DFT results

Q: What does r2SCAN give for 1.56 at.% Mg-substituted Ge (Fd-3m, impurity density 6.8×10²⁰ cm⁻³) (periodic array of neutral dopants, at the undoped r2SCAN lattice, conduction band edge taken at L) (remark: the same calculation in HSE06 missed its lab check)?
A: The change in m_opt with SOC relative to without SOC (undoped host, RBA, matched hole density) is 9 %.

Task: estimate the r2SCAN result for AlAs (space group F-43m) doped with 6.8×10²⁰ cm⁻³ Si occupying 3.12% of the As sublattice (periodic array of neutral dopants, at the undoped r2SCAN lattice) (remark: the same calculation in HSE06 missed its lab check).
Answer: change in m_opt with SOC relative to without SOC (undoped host, RBA, matched hole density) 25 %

Task: estimate the r2SCAN result for InAlP2 (P-4m2) with 1.56% of the P sites occupied by S (3.4×10²⁰ cm⁻³) (ordered alloy, periodic array of neutral dopants, at the undoped r2SCAN lattice) (remark: the same calculation in HSE06 missed its lab check).
Answer: change in optical m* on switching on spin-orbit coupling for the pristine host in the rigid-band approximation (RBA) at the same n-type carrier density 2 %

Q: What does r2SCAN give for GaP (F-43m) with Mg on 3.12% of the Ga sites (7.7×10²⁰ cm⁻³) (periodic array of neutral dopants, at the undoped r2SCAN lattice) (remark: the same calculation in HSE06 missed its lab check)?
A: The change in m_opt with SOC relative to without SOC (undoped host, RBA, matched hole density) is 5 %.

Task: estimate the r²SCAN on r²SCAN+rVV10 geometries result for vanadium-doped 2H-MoTe2 (P63/mmc) at a doping level of 5.4×10²⁰ atoms/cm³ (4.17% Mo-site substitution) (bulk layered crystal, periodic array of neutral dopants, at the undoped r2SCAN+rVV10 lattice) (remark: the same calculation in HSE06 missed its lab check).
Answer: change in m_opt with SOC relative to without SOC (undoped host, RBA, matched hole density) -1 %

Q: What does r2SCAN give for Nb-doped MgZnO2 (Pmc2₁), 12.5% Nb_Mg, 2.6×10²¹ cm⁻³ (ordered alloy, periodic array of neutral dopants, at the undoped r2SCAN lattice) (remark: the same calculation in HSE06 missed its lab check)?
A: The change in optical m* on switching on spin-orbit coupling for the pristine host in the rigid-band approximation (RBA) at the same n-type carrier density is 0.0 %.

Q: What does r2SCAN give for SiGe (F-43m) with Zn on 1.56% of the Ge sites (3.7×10²⁰ cm⁻³) (ordered alloy, periodic array of neutral dopants, at the undoped r2SCAN lattice) (remark: the same calculation in HSE06 missed its lab check)?
A: The change in m_opt with SOC relative to without SOC (undoped host, RBA, matched hole density) is 8 %.

Q: What does r2SCAN give for MgZnO2 (Pmc2₁) with 1.56% F on the O site, 6.6×10²⁰ F atoms/cm³ (ordered alloy, periodic array of neutral dopants, site beside 2 Mg and 2 Zn, at the undoped r2SCAN lattice, site symmetry m) (remark: the same calculation in HSE06 missed its lab check; another form is close in energy, and other methods may prefer it)?
A: The change in optical m* on switching on spin-orbit coupling for the pristine host in the rigid-band approximation (RBA) at the same n-type carrier density is 0.0 %.

Q: What does r2SCAN give for cubic BN (F-43m) with S on 3.12% of the N sites (2.7×10²¹ cm⁻³) (periodic array of neutral dopants, at the undoped r2SCAN lattice) (remark: the same calculation in HSE06 missed its lab check)?
A: The change in optical m* on switching on spin-orbit coupling for the pristine host in the rigid-band approximation (RBA) at the same n-type carrier density is 0.0 %.

Task: estimate the r²SCAN on r²SCAN+rVV10 geometries result for I-substituted 2H-MoTe2 (P63/mmc, 1% of Te replaced, N_I = 2.6×10²⁰ cm⁻³) (bulk layered crystal, periodic array of neutral dopants, at the undoped r2SCAN+rVV10 lattice) (remark: the same calculation in HSE06 missed its lab check).
Answer: change in optical m* on switching on spin-orbit coupling for the pristine host in the rigid-band approximation (RBA) at the same n-type carrier density 2 %

Task: estimate the r2SCAN result for GaAlAs2:Si (P-4m2, [Si] = 3.4×10²⁰ cm⁻³, 1.56% of As sites) (ordered alloy, periodic array of neutral dopants, at the undoped r2SCAN lattice) (remark: the same calculation in HSE06 missed its lab check).
Answer: change in m_opt with SOC relative to without SOC (undoped host, RBA, matched hole density) 23 %